Computed values

With LAK on r²SCAN geometries, we obtain for an O atom (bonded to 3 In and 1 Ga; 2.75 Å from the defect) at an O vacancy (charge +2; the missing O was bonded to 3 Ga; nearest metals Ga at 1.7 Å, Ga at 2.1 Å, Ga at 2.7 Å, Ga at 2.7 Å and In at 3.3 Å) in a-InGaZnO4 cooled at a rate of 3 × 10¹² K/s (remark: such values missed their lab check; a learned potential made the glass; includes a lasting rearrangement of the glass) a ¹⁷O quadrupole coupling C_Q (eQV_zz/h) of 2.76 MHz.